Compound & Space group & System & Functional & Remark & Calculated Eg [eV] \\
\hline
AlRb3F6 & I4/m & - & GW (G0W0@HSE06) & - & 10.7 \\
Sn3Ge2Si7 & P3m1 & - & HSE12+SOC & - & 0.8 \\
NaNCO & R3m & at 12 GPa & LDA & - & 4.4 \\
Ta6V2Au & Immm & - & PBEsol & - & 0.0 \\
Ba3ZnTaNbO9 & P3m1 & on the lattice of Sr3ZnTaNbO9 & GW (G0W0@r²SCAN) & - & 4.9 \\
C12H12S4 & P2_1/c & at 3 GPa & r²SCAN+D4 & - & 1.3 \\
Zn4PdU & F-43m & - & r²SCAN & - & 0.0 \\
In2AuAgTe4 & I-4 & - & r²SCAN & doubtful: the gap is so narrow that the bands may be crossed or inverted & 0.1 \\
SrAgAl3Ga3 & P4mm & -1% biaxial strain in the (100) plane & optB88-vdW & - & 0.0 \\
InRu2Y3 & P4/mmm & +2% uniaxial strain along [100], other dimensions held & HSEsol & - & 0.0 \\
BiSbSe3 & - & ultrathin sheet & HSE06@PBE & - & 1.1 \\
LiAgBa2Te2F2 & P-4m2 & +4.5% shear strain between [001] and [100] & HSE06 & - & 2.9 \\
Y2NiIn & P21/m & - & r²SCAN & - & 0.0 \\
thortveitite-type In2Si2O7 & - & - & GW (G0W0@PBEsol) & - & 5.0 \\
Mo2Ca2NO5 & P4/mmm & - & r²SCAN+rVV10 & - & 0.0 \\
TaGaPb4O8 & Cmmm & at 2 GPa & GLLB-SC & - & 3.5 \\